Simulation summary

1. LaTl5Te4 (100) surface (space group C2/m, #12), 9.9 Å thin film: hybrid DFT (HSE06) valence band maximum below the vacuum level 4.30 eV
2. Ni6Zn2N (space group P4/mmm, #123): DFT (r2SCAN) a-axis length 3.686 Å, cell parameter along the c axis 7.030 Å
3. scheelite-type barium tungsten oxide (space group I41/a, #88): DFT (r2SCAN) C44 28.37 GPa, Voigt-Reuss-Hill Poisson ratio ν_VRH 0.318, vL (polycrystal) 3.942 km/s, transverse elastic wave velocity in the polycrystal 2.035 km/s, Debye characteristic temperature from elastic data 264.6 K
4. TaAt4 (space group C2/m, #12), Nb-on-Ta substitution, x_Nb = 25%: TPSSh theoretical largest Eg near the Fermi energy 0.577 eV, theoretical electronic gap between occupied and empty levels 0.577 eV
5. Au4Ag5 (space group I4/mmm), (110) surface, 12.2 Å film: DFT-PBEsol N(E) within ~0.2 eV of EF 0.302 states/eV per atom
6. LaYAgCu (space group F-43m, #216): LDA (VWN) N(E) within ~0.2 eV of EF 0.861 states/eV per atom, ⟨vF⟩ 3.530 10⁵ m/s
7. W2TiMoSi4 (space group Pmm2, #25), Cr-on-W substitution (site 3 of 4), site fraction 1/8: DFT (r2SCAN) N(E) within ~0.4 eV of EF 0.494 states/eV per atom
8. SrLaNi10 (space group Pmmm, #47): PBEsol+DMFT highest long-lived on-site d-electron moment in the paramagnetic (PM) phase 0.274 μ_B, highest instantaneous on-site magnetic moment of the d electrons 1.027 μ_B
9. YSc2InN4 (space group Pmmm, #47), neutral native N interstitial, supercell size: 32 atoms, reference: pure elements: DFT-PBEsol defect formation enthalpy ΔHf 2.23 eV
10. Ge6SiC (010) surface (space group Cm, #8), 5.6 Å thin film: DFT-PBEsol work function Φ 4.83 eV
11. FeIrGa (space group P-62m, #189): DFT (r2SCAN) C13 100.9 GPa, C33 287.5 GPa, C44 54.84 GPa, maximum site-projected spin moment 3.232 μ_B, Voigt-Reuss-Hill Poisson ratio ν_VRH 0.337, vL (polycrystal) 4.759 km/s
12. Ta3Ir2PdGaIn2 (space group Amm2): PBEsol+DMFT highest long-lived on-site d-electron moment in the paramagnetic (PM) phase 0.024 μ_B, highest instantaneous on-site magnetic moment of the d electrons 0.756 μ_B, effective mass enhancement 1.002